Calculated properties

monoclinic Rb3Au2TlBi2 in Pm, No. 6 / r2SCAN+rVV10 shifted to the HSE06 gap / real part of the refractive index at 589 nm with the electric field 15° off the a axis: 2.91 / 589 nm refractive index for polarization 37° off the c-axis: 3.92 / refractive index n along [010] at λ = 589 nm: 4.36
chalcopyrite ZnSnAs2 / r2SCAN+rVV10 shifted to the HSE06 gap / ordinary refractive index at 589 nm: 4.34 / n (E ∥ c, λ = 589 nm): 4.37
monoclinic In2Nb3F9 in C2/m, No. 12 / r2SCAN shifted to the HSE06 gap / refractive index n along [010] at λ = 589 nm: 4.64 / refractive index (589 nm, nearly ⊥ bc plane): 5.63 / 589 nm refractive index for polarization 6° off the c-axis: 5.43
rhombohedral BaZnF6 in R-3m, No. 166 / r2SCAN shifted to the HSE06 gap / ordinary refractive index at 589 nm: 2.76 / n (E ∥ c, λ = 589 nm): 3.08